Relaxed structures from a DFT study of Cd on Ge's site in GeO2 (P42/mnm)

They can include metastable forms and reference structures, such as a clean host or a free molecule. Learned potentials proposed many of the starting structures, and made any amorphous part.

A periodic cell (CdGe47O96, charge -2), relaxed in HSE06:
144
Lattice="0 8.8233 8.6103 8.8233 0 -8.6103 0 8.8233 -8.6103" pbc="T T T"
O 7.472 7.472 -14.351
O 5.272 7.963 -12.898
O 7.968 9.654 -12.902
O 7.475 7.47 -11.486
Ge 4.412 8.823 -11.479
O 5.752 10.164 -11.475
O 7.449 11.861 -11.469
O 7.969 5.266 -10.093
Ge 6.617 6.618 -10.054
O 5.261 7.974 -10.054
O 3.562 9.673 -10.054
O 7.979 9.689 -10.05
Ge 6.622 11.033 -10.048
O 5.278 12.39 -10.05
O 7.969 14.09 -9.998
O 7.449 3.037 -8.621
Ge 4.409 4.423 -8.614
O 5.695 5.81 -8.647
O 3.059 7.471 -8.614
O 7.425 7.539 -8.647
Ge 0.012 8.82 -8.614
Ge 4.412 8.823 -8.613
Ge 8.812 8.826 -8.614
O 1.398 10.107 -8.647
O 5.764 10.176 -8.614
O 3.128 11.837 -8.647
O 7.468 11.88 -8.599
Ge 4.415 13.223 -8.614
O 5.765 14.583 -8.605
O 7.475 16.293 -8.605
O 7.891 5.343 -7.417
O 7.968 0.83 -7.188
Ge 6.586 2.174 -7.176
O 5.242 3.556 -7.188
O 3.553 5.272 -7.17
Ge 2.208 6.62 -7.174
Ge 6.632 6.603 -7.205
O 0.86 7.965 -7.17
O 5.265 7.97 -7.173
O 3.558 9.677 -7.173
O 7.963 9.682 -7.17
Ge 2.191 11.044 -7.205
Ge 6.615 11.027 -7.174
O 5.27 12.374 -7.17
O 7.968 14.09 -7.164
Ge 6.611 15.448 -7.174
O 5.697 1.285 -5.74
O 7.331 2.92 -5.74
O 3.06 3.06 -5.74
Ge 4.428 4.417 -5.74
O 1.353 5.764 -5.74
O 5.78 5.755 -5.74
O 3.06 7.472 -5.74
O 7.48 7.455 -5.74
Ge 0.006 8.839 -5.74
Ge 4.412 8.823 -5.74
Ge 8.818 8.807 -5.74
O 1.343 10.191 -5.74
O 5.763 10.174 -5.74
O 3.043 11.892 -5.74
O 7.471 11.882 -5.74
Ge 4.395 13.229 -5.74
O 5.763 14.586 -5.74
O 3.551 0.86 -4.288
Ge 6.586 2.174 -4.304
O 5.242 3.556 -4.292
O 3.553 5.272 -4.311
Ge 2.208 6.619 -4.306
Ge 6.632 6.603 -4.275
O 0.86 7.965 -4.311
O 5.265 7.97 -4.307
O 3.558 9.677 -4.307
O 7.963 9.682 -4.311
Ge 2.191 11.044 -4.275
Ge 6.615 11.027 -4.306
O 5.27 12.374 -4.311
O 3.581 14.09 -4.292
O 7.968 14.09 -4.316
Ge 6.611 15.448 -4.307
O 7.891 5.343 -4.063
O 0.932 12.303 -4.063
O 3.058 3.064 -2.876
Ge 0 4.412 -2.888
Ge 4.409 4.423 -2.867
O 1.355 5.767 -2.882
O 3.059 7.471 -2.866
Ge 0.012 8.82 -2.867
Ge 4.412 8.823 -2.868
Ge 8.812 8.826 -2.867
O 5.764 10.176 -2.866
O 7.468 11.88 -2.882
Ge 4.414 13.223 -2.867
O 1.374 14.609 -2.859
O 5.765 14.583 -2.876
O 3.071 16.306 -2.865
O 5.695 5.81 -2.834
O 7.425 7.539 -2.834
O 1.398 10.107 -2.834
O 3.128 11.837 -2.834
Ge 0 13.235 -2.842
O 0.855 3.557 -1.482
Ge 2.206 2.206 -1.444
O 3.546 5.256 -1.431
Ge 2.201 6.613 -1.432
Ge 6.617 6.618 -1.426
O 0.845 7.957 -1.431
O 5.261 7.974 -1.427
O 3.562 9.673 -1.427
O 7.979 9.689 -1.431
Ge 2.206 11.029 -1.426
Ge 6.622 11.033 -1.432
O 0.855 12.38 -1.388
O 5.278 12.39 -1.431
O 3.546 14.079 -1.439
Ge 2.201 15.436 -1.438
O 0.845 16.781 -1.439
Ge 0 4.412 -0.029
O 1.374 5.786 -0.011
O 3.071 7.483 -0.005
Ge 4.412 8.823 -0.001
O 1.348 10.177 0.005
O 5.752 10.164 -0.005
O 3.058 11.887 0.005
Ge 0 13.235 0.018
O 1.355 14.59 0.011
O 0.932 3.48 1.193
O 3.581 5.267 1.422
Ge 2.237 6.649 1.434
O 0.855 7.993 1.422
O 5.272 7.963 1.418
O 3.551 9.684 1.418
Ge 2.213 11.022 1.437
O 0.855 12.38 1.446
Cd 0 4.411 2.87
O 1.492 5.903 2.87
O 3.126 7.538 2.87
Ge 4.412 8.823 2.87
O 1.351 10.174 2.87
Ge 0 13.235 2.87
Ge 2.237 6.649 4.306
O 0.855 7.993 4.318
Ge 2.213 11.022 4.303
O 0.855 12.38 4.294
O 1.348 10.177 5.735

A periodic cell (CdGe47O96, charge -1, net moment 1 μB), relaxed in HSE06:
144
Lattice="0 8.8233 8.6103 8.8233 0 -8.6103 0 8.8233 -8.6103" pbc="T T T"
O 7.467 7.476 -14.352
Ge 8.819 8.828 -14.352
O 7.997 5.304 -12.937
Ge 6.623 6.623 -12.917
O 5.27 7.973 -12.914
O 7.971 9.675 -12.906
Ge 6.617 11.029 -12.894
O 7.479 7.472 -11.476
Ge 4.405 8.817 -11.48
O 5.762 10.174 -11.471
O 7.472 11.884 -11.471
O 7.959 5.248 -10.045
Ge 6.616 6.61 -10.045
O 5.266 7.97 -10.045
O 3.559 9.677 -10.045
O 7.971 9.676 -10.045
Ge 6.617 11.029 -10.045
O 5.264 12.383 -10.045
O 7.969 14.088 -10.045
Ge 4.375 4.448 -8.611
O 5.759 5.787 -8.599
O 3.066 7.477 -8.592
O 7.479 7.472 -8.615
Ge 0.036 8.787 -8.611
Ge 4.405 8.817 -8.611
O 1.375 10.171 -8.598
O 5.763 10.174 -8.62
O 7.472 11.884 -8.62
O 7.476 16.271 -8.599
O 7.528 3.116 -8.424
O 7.985 0.838 -7.167
O 5.25 3.573 -7.167
O 3.548 5.275 -7.167
O 7.997 5.304 -7.154
Ge 2.206 6.617 -7.175
Ge 6.623 6.622 -7.173
O 0.864 7.959 -7.167
O 5.27 7.974 -7.177
O 3.562 9.682 -7.177
O 7.971 9.675 -7.185
Ge 2.211 11.034 -7.173
Ge 6.618 11.029 -7.197
O 5.264 12.383 -7.184
O 7.965 14.085 -7.177
Ge 6.612 15.436 -7.173
Ge 6.617 2.206 -7.127
O 5.763 10.174 -5.777
O 7.473 11.884 -5.777
O 5.762 1.351 -5.703
O 3.065 3.055 -5.742
O 7.472 3.061 -5.703
Ge 4.416 4.407 -5.742
O 1.354 5.766 -5.744
O 5.768 5.759 -5.742
O 3.057 7.469 -5.744
O 7.467 7.476 -5.739
Ge 4.409 8.82 -5.748
Ge 8.819 8.828 -5.739
O 1.347 10.18 -5.742
O 3.065 11.879 -5.739
Ge 4.416 13.23 -5.739
O 5.768 14.582 -5.739
Ge 6.618 11.029 -4.354
O 3.562 0.859 -4.304
Ge 2.211 2.211 -4.307
O 0.893 3.585 -4.327
O 5.264 3.56 -4.296
O 3.557 5.266 -4.308
O 7.965 5.261 -4.304
Ge 2.206 6.617 -4.311
Ge 6.612 6.612 -4.307
O 5.238 7.931 -4.326
O 0.855 7.969 -4.308
O 3.519 9.65 -4.326
O 7.985 9.661 -4.314
Ge 2.201 11.024 -4.307
O 0.85 12.376 -4.304
O 5.25 12.397 -4.314
O 3.548 14.099 -4.313
O 5.707 10.118 -3.056
O 7.528 11.939 -3.056
O 3.06 3.067 -2.865
Ge 0.005 4.417 -2.888
Ge 4.41 4.414 -2.869
O 1.354 5.765 -2.868
O 5.756 5.763 -2.866
O 7.476 7.448 -2.882
O 3.058 7.469 -2.868
Ge 0.002 8.821 -2.869
Ge 4.406 8.818 -2.888
O 1.351 10.168 -2.866
O 3.036 11.887 -2.882
Ge 0.007 13.242 -2.87
Ge 4.376 13.271 -2.87
O 1.346 14.581 -2.888
O 5.759 14.61 -2.882
O 3.066 16.301 -2.888
Ge 2.198 2.204 -1.435
O 0.836 3.547 -1.435
O 3.554 5.269 -1.435
Ge 2.206 6.617 -1.435
Ge 6.619 6.625 -1.435
O 0.858 7.966 -1.435
O 5.276 7.987 -1.435
O 8.108 9.538 -1.435
O 3.576 9.688 -1.435
Ge 2.213 11.031 -1.435
Cd 6.618 11.029 -1.435
O 0.853 12.381 -1.435
O 5.126 12.52 -1.435
O 3.491 14.155 -1.435
Ge 2.206 15.441 -1.435
O 0.921 16.726 -1.435
O 3.06 3.067 -0.005
Ge 0.005 4.417 0.017
Ge 4.41 4.414 -0.001
O 1.354 5.765 -0.002
O 5.756 5.763 -0.005
O 3.058 7.469 -0.002
Ge 0.002 8.821 -0.001
Ge 4.406 8.818 0.017
O 1.352 10.168 -0.005
O 3.036 11.887 0.012
Ge 0.007 13.242 0
O 1.346 14.581 0.018
O 5.707 10.119 0.186
O 3.557 5.266 1.438
Ge 2.206 6.617 1.441
O 0.855 7.969 1.437
Ge 2.201 11.024 1.437
O 0.85 12.376 1.434
O 0.893 3.585 1.456
O 5.238 7.931 1.456
O 3.519 9.65 1.456
Ge 0.003 4.414 2.878
O 1.355 5.766 2.874
O 3.057 7.469 2.874
Ge 4.409 8.82 2.878
O 1.347 10.18 2.872
Ge 0.003 13.238 2.863
Ge 2.206 6.617 4.305
O 0.864 7.959 4.297
Ge 0.036 8.787 5.741
O 1.375 10.171 5.728

A periodic cell (CdGe47O96, net moment 2 μB), relaxed in HSE06:
144
Lattice="0 8.8233 8.6103 8.8233 0 -8.6103 0 8.8233 -8.6103" pbc="T T T"
O 7.465 7.476 -14.342
Ge 8.795 8.851 -14.327
O 7.96 9.687 -12.902
Ge 8.819 4.407 -11.47
O 7.476 7.468 -11.48
Ge 4.416 8.828 -11.491
O 5.766 10.177 -11.484
O 7.469 11.881 -11.484
Ge 8.818 13.23 -11.491
O 5.294 7.991 -10.063
O 3.579 9.706 -10.063
Ge 6.618 11.029 -10.053
O 7.941 14.068 -10.063
O 7.968 5.265 -10.04
Ge 6.621 6.62 -10.047
O 7.967 9.679 -10.043
O 5.268 12.379 -10.043
O 3.111 7.523 -8.792
O 7.472 3.06 -8.615
Ge 8.819 4.407 -8.607
O 5.77 5.759 -8.619
O 7.466 7.475 -8.606
Ge 4.43 8.842 -8.625
Ge 8.821 8.825 -8.606
O 5.767 10.179 -8.609
O 3.063 11.878 -8.606
O 7.468 11.879 -8.609
Ge 4.414 13.233 -8.606
Ge 8.805 13.216 -8.625
O 5.769 14.583 -8.606
O 7.944 0.879 -7.175
Ge 6.617 2.206 -7.175
O 5.29 3.533 -7.175
O 3.647 5.176 -7.175
O 7.966 5.263 -7.175
Cd 2.206 6.618 -7.175
Ge 6.611 6.615 -7.175
O 5.243 7.957 -7.175
O 0.765 8.059 -7.175
O 3.545 9.654 -7.175
O 7.965 9.681 -7.175
Ge 2.203 11.023 -7.175
Ge 6.618 11.029 -7.175
O 5.27 12.377 -7.175
O 7.992 14.101 -7.175
Ge 6.624 15.444 -7.175
O 5.763 1.351 -5.735
O 3.064 3.053 -5.732
O 7.472 3.06 -5.735
Ge 4.44 4.384 -5.717
Ge 8.819 4.407 -5.743
O 5.77 5.759 -5.732
O 7.466 7.475 -5.745
Ge 4.431 8.843 -5.725
Ge 8.821 8.825 -5.744
O 1.348 10.182 -5.732
O 5.767 10.179 -5.742
O 3.064 11.878 -5.745
O 7.468 11.879 -5.742
Ge 4.414 13.233 -5.744
Ge 8.804 13.216 -5.725
O 5.769 14.583 -5.745
O 1.3 5.713 -5.559
O 3.111 7.523 -5.559
Ge 6.617 2.206 -4.305
O 5.275 3.548 -4.291
O 3.569 5.254 -4.289
O 7.968 5.265 -4.31
Ge 6.62 6.62 -4.303
O 0.842 7.981 -4.289
O 5.294 7.991 -4.287
O 3.579 9.706 -4.287
O 7.967 9.679 -4.308
Ge 2.208 11.032 -4.303
Ge 6.618 11.029 -4.297
O 0.853 12.379 -4.31
O 5.268 12.379 -4.308
O 3.56 14.087 -4.319
O 7.941 14.068 -4.287
Ge 6.614 15.438 -4.303
O 5.267 16.794 -4.31
Ge 2.206 6.617 -4.237
O 3.056 3.064 -2.869
Ge 4.409 4.414 -2.86
O 5.759 5.767 -2.869
O 7.476 7.468 -2.871
Ge 0.002 8.821 -2.86
Ge 4.416 8.828 -2.86
O 1.355 10.171 -2.869
O 5.766 10.178 -2.867
O 3.056 11.887 -2.871
O 7.469 11.881 -2.867
Ge 4.41 13.237 -2.88
O 1.349 14.584 -2.912
O 5.759 14.59 -2.871
O 3.062 16.297 -2.912
O 1.349 5.761 -2.828
O 3.062 7.474 -2.828
O 0.833 12.353 -1.453
O 3.569 14.077 -1.452
Ge 2.206 15.44 -1.503
O 0.842 16.804 -1.451
Ge 2.208 2.209 -1.437
O 0.853 3.556 -1.43
O 3.56 5.264 -1.422
Ge 2.206 6.618 -1.406
Ge 6.614 6.615 -1.437
O 0.852 7.972 -1.422
O 5.267 7.97 -1.43
O 3.559 9.679 -1.43
O 7.96 9.687 -1.449
Ge 2.203 11.026 -1.437
Ge 6.617 11.029 -1.436
O 5.275 12.372 -1.449
O 1.301 14.535 -0.181
O 1.348 1.359 -0.009
O 1.35 5.762 0.012
O 3.061 7.473 0.012
O 7.465 7.476 -0.008
Ge 4.416 8.828 0.003
Ge 8.795 8.851 -0.023
O 1.348 10.181 0.004
O 5.763 10.175 -0.005
O 3.064 11.877 -0.008
Ge 4.44 13.207 -0.023
O 0.851 3.554 1.435
O 3.56 5.263 1.435
Ge 2.206 6.618 1.435
O 0.851 7.972 1.435
O 5.269 7.972 1.435
O 3.56 9.681 1.435
Ge 2.209 11.035 1.435
O 0.866 12.404 1.435
O 1.35 5.762 2.858
O 3.061 7.473 2.858
Ge 4.416 8.828 2.867
O 1.348 10.181 2.866
Ge 2.206 6.617 4.276
O 0.852 7.972 4.292
O 3.559 9.679 4.3
Ge 2.203 11.026 4.307
O 0.833 12.353 4.323
Ge 0.002 8.821 5.73
O 1.355 10.171 5.739

A periodic cell (CdGe47O96, charge -1, net moment 1 μB), relaxed in HSE06:
144
Lattice="0 8.8233 8.6103 8.8233 0 -8.6103 0 8.8233 -8.6103" pbc="T T T"
Ge 8.787 8.86 -14.352
O 7.448 7.476 -14.34
O 7.959 9.688 -12.908
Ge 8.82 4.409 -11.474
O 7.476 7.467 -11.483
Ge 4.414 8.827 -11.489
O 5.766 10.179 -11.485
O 7.469 11.881 -11.485
Ge 8.82 13.233 -11.489
O 5.305 7.998 -10.068
O 3.585 9.717 -10.068
Ge 6.617 11.03 -10.052
O 7.931 14.062 -10.067
O 7.973 5.271 -10.045
Ge 6.622 6.623 -10.048
O 7.969 9.679 -10.049
O 5.266 12.381 -10.049
O 3.117 7.528 -8.798
Ge 8.787 0.037 -8.611
O 7.477 3.066 -8.629
Ge 4.448 4.376 -8.611
Ge 8.816 4.406 -8.611
O 5.787 5.76 -8.623
O 7.472 7.479 -8.607
Ge 4.417 8.829 -8.629
Ge 8.821 8.826 -8.61
O 5.766 10.178 -8.609
O 3.067 11.884 -8.607
O 7.469 11.882 -8.609
Ge 4.414 13.234 -8.61
Ge 8.818 13.23 -8.628
O 5.763 14.58 -8.607
O 7.903 0.921 -7.176
Ge 6.617 2.207 -7.176
O 5.332 3.492 -7.176
O 3.696 5.127 -7.176
O 7.97 5.266 -7.176
Cd 2.206 6.618 -7.176
Ge 6.61 6.616 -7.176
O 5.248 7.96 -7.176
O 0.715 8.109 -7.176
O 3.547 9.66 -7.176
O 7.966 9.681 -7.176
Ge 2.204 11.022 -7.176
Ge 6.617 11.03 -7.176
O 5.269 12.378 -7.176
O 7.987 14.1 -7.176
Ge 6.625 15.443 -7.176
O 5.757 1.347 -5.723
O 3.064 3.037 -5.729
O 7.477 3.067 -5.723
Ge 4.448 4.376 -5.741
Ge 8.817 4.406 -5.742
O 5.787 5.76 -5.729
O 7.472 7.479 -5.746
Ge 4.417 8.829 -5.724
Ge 8.821 8.826 -5.742
O 1.347 10.199 -5.729
O 5.766 10.178 -5.743
O 3.067 11.884 -5.746
O 7.469 11.882 -5.743
Ge 4.414 13.234 -5.742
Ge 8.818 13.231 -5.723
O 5.763 14.58 -5.746
O 1.295 5.708 -5.555
O 3.116 7.529 -5.555
Ge 6.617 2.207 -4.306
O 5.275 3.549 -4.298
O 3.573 5.25 -4.298
O 7.974 5.271 -4.307
Ge 2.205 6.618 -4.257
Ge 6.622 6.623 -4.304
O 0.838 7.986 -4.298
O 5.304 7.997 -4.285
O 3.585 9.716 -4.285
O 7.969 9.679 -4.304
Ge 2.211 11.035 -4.304
Ge 6.617 11.03 -4.3
O 0.859 12.386 -4.307
O 5.266 12.381 -4.304
O 3.559 14.088 -4.315
O 7.93 14.062 -4.285
Ge 6.612 15.436 -4.304
O 5.261 16.789 -4.308
O 3.055 3.066 -2.873
Ge 4.407 4.417 -2.872
O 5.759 5.769 -2.873
O 7.476 7.468 -2.869
Ge 0.004 8.819 -2.872
Ge 4.414 8.827 -2.864
O 1.356 10.171 -2.873
O 5.766 10.178 -2.868
O 3.055 11.888 -2.869
O 7.469 11.881 -2.867
Ge 4.407 13.24 -2.87
O 1.351 14.587 -2.908
O 5.758 14.592 -2.869
O 3.061 16.297 -2.908
O 1.351 5.763 -2.834
O 3.061 7.473 -2.834
O 0.827 12.343 -1.457
Ge 2.206 15.442 -1.484
Ge 2.211 2.212 -1.438
O 0.858 3.562 -1.434
O 3.56 5.264 -1.427
Ge 2.206 6.618 -1.414
Ge 6.612 6.613 -1.438
O 0.852 7.972 -1.427
O 5.261 7.965 -1.434
O 3.553 9.673 -1.434
O 7.959 9.688 -1.444
Ge 2.201 11.025 -1.438
Ge 6.617 11.03 -1.436
O 5.275 12.372 -1.444
O 3.574 14.074 -1.444
O 0.838 16.809 -1.444
O 1.296 14.531 -0.187
O 1.347 1.376 -0.013
O 1.351 5.763 0.009
O 3.061 7.473 0.009
O 7.448 7.477 -0.013
Ge 4.418 8.831 0
O 1.344 10.175 0.004
O 5.757 10.17 -0.019
O 3.064 11.86 -0.013
O 0.854 3.559 1.434
O 3.559 5.265 1.434
Ge 2.206 6.618 1.434
O 0.852 7.972 1.434
O 5.264 7.97 1.434
O 3.557 9.677 1.434
Ge 2.208 11.037 1.434
O 0.864 12.399 1.434
O 1.351 5.763 2.86
O 3.061 7.473 2.86
Ge 4.418 8.831 2.869
O 1.345 10.175 2.865
Ge 2.206 6.618 4.282
O 0.852 7.972 4.295
O 3.553 9.674 4.303
Ge 2.2 11.025 4.306
O 0.826 12.343 4.326
Ge 0.004 8.819 5.741
O 1.356 10.171 5.741

A periodic cell (CdGe47O96, charge -1, net moment 1 μB), relaxed in HSE06:
144
Lattice="0 8.8233 8.6103 8.8233 0 -8.6103 0 8.8233 -8.6103" pbc="T T T"
O 7.471 7.47 -14.351
Ge 8.821 8.831 -14.351
Ge 6.611 6.624 -12.917
O 5.272 7.963 -12.898
O 7.965 9.654 -12.905
O 7.476 7.467 -11.483
Ge 4.412 8.824 -11.481
O 5.754 10.166 -11.473
O 7.455 11.867 -11.473
O 7.968 5.267 -10.083
Ge 6.614 6.621 -10.054
O 5.263 7.972 -10.05
O 3.56 9.675 -10.05
O 7.974 9.683 -10.048
Ge 6.622 11.034 -10.047
O 5.271 12.385 -10.048
O 7.968 14.09 -10.01
O 7.455 3.044 -8.62
O 5.725 5.791 -8.632
O 3.06 7.472 -8.614
O 7.444 7.51 -8.632
Ge 4.412 8.824 -8.617
Ge 8.818 8.828 -8.613
O 1.379 10.137 -8.632
O 5.763 10.175 -8.614
O 3.098 11.856 -8.632
O 7.469 11.881 -8.602
Ge 4.417 13.23 -8.613
O 5.768 14.582 -8.61
O 7.476 16.29 -8.61
O 7.913 5.322 -7.362
O 7.965 0.831 -7.188
Ge 6.581 2.17 -7.176
O 5.242 3.553 -7.188
O 3.557 5.273 -7.172
Ge 2.208 6.62 -7.175
Ge 6.612 6.623 -7.194
O 0.861 7.969 -7.172
O 5.264 7.971 -7.174
O 3.56 9.676 -7.174
O 7.962 9.678 -7.172
Ge 2.211 11.024 -7.194
Ge 6.615 11.027 -7.175
O 5.266 12.374 -7.172
O 7.968 14.09 -7.167
Ge 6.611 15.448 -7.176
O 5.697 1.286 -5.741
O 7.332 2.921 -5.741
O 3.058 3.06 -5.741
Ge 4.419 4.41 -5.741
O 1.354 5.766 -5.741
O 5.782 5.753 -5.741
O 3.063 7.475 -5.741
O 7.482 7.453 -5.741
Ge 4.412 8.823 -5.741
O 1.342 10.194 -5.741
O 5.76 10.172 -5.741
O 3.042 11.894 -5.741
O 7.469 11.881 -5.741
Ge 4.404 13.237 -5.741
O 5.765 14.587 -5.741
O 3.551 0.861 -4.287
Ge 2.213 2.199 -4.306
Ge 6.581 2.17 -4.306
O 5.242 3.553 -4.294
O 3.557 5.273 -4.311
Ge 2.208 6.62 -4.307
Ge 6.612 6.623 -4.289
O 0.861 7.969 -4.311
O 5.264 7.971 -4.308
O 3.56 9.675 -4.308
O 7.962 9.678 -4.311
Ge 2.211 11.024 -4.288
Ge 6.615 11.027 -4.307
O 5.266 12.374 -4.311
O 3.581 14.094 -4.294
O 7.968 14.09 -4.316
O 7.913 5.322 -4.12
O 0.91 12.325 -4.12
O 3.055 3.065 -2.872
Ge 0 4.412 -2.893
Ge 4.407 4.417 -2.869
O 1.354 5.766 -2.88
O 3.06 7.472 -2.869
Ge 0.005 8.819 -2.869
Ge 4.412 8.823 -2.865
Ge 8.818 8.828 -2.869
O 5.763 10.175 -2.869
O 7.469 11.881 -2.88
Ge 4.417 13.23 -2.869
O 1.368 14.603 -2.863
O 5.768 14.582 -2.872
O 3.069 16.305 -2.863
O 5.725 5.791 -2.85
O 7.444 7.51 -2.85
O 1.379 10.137 -2.85
O 3.098 11.856 -2.85
Ge 0 13.235 -2.822
O 0.855 3.557 -1.473
Ge 2.209 2.203 -1.443
O 3.553 5.262 -1.434
Ge 2.201 6.613 -1.435
Ge 6.615 6.621 -1.429
O 0.85 7.964 -1.434
O 5.263 7.972 -1.433
O 3.56 9.675 -1.433
O 7.973 9.683 -1.434
Ge 2.209 11.026 -1.429
Ge 6.622 11.034 -1.435
O 0.855 12.38 -1.399
O 5.271 12.385 -1.434
O 3.552 14.085 -1.438
Ge 2.201 15.436 -1.437
O 0.85 16.788 -1.438
Ge 0 4.412 -0.05
O 1.368 5.78 -0.009
O 3.069 7.481 -0.009
Ge 4.412 8.823 -0.001
O 1.347 10.18 0
O 5.754 10.166 -0.009
O 3.055 11.888 0
Ge 0 13.235 0.021
Ge 4.407 13.24 -0.003
O 1.354 14.589 0.008
Ge 0.005 17.642 -0.003
O 0.91 3.502 1.249
O 3.581 5.27 1.422
Ge 2.242 6.654 1.434
O 0.858 7.993 1.422
O 5.272 7.963 1.415
O 3.551 9.684 1.415
Ge 2.213 11.022 1.435
O 0.855 12.38 1.444
Cd 0 4.412 2.869
O 1.491 5.903 2.869
O 3.126 7.538 2.869
Ge 0.002 8.816 2.869
Ge 4.412 8.823 2.869
O 1.352 10.177 2.869
Ge 0 13.235 2.869
Ge 2.242 6.654 4.304
O 0.859 7.993 4.316
O 0.855 12.38 4.295
O 1.347 10.18 5.738
